[DFT-r2SCAN] GeSi2O6 (space group C222), +1% uniaxial strain along [001], other dimensions held: me* = 0.53 m₀
[DFT-PBEsol] Al4 Mo1 (space group Immm) (remark: doubtful): average volume per atom = 18 Å³ per atom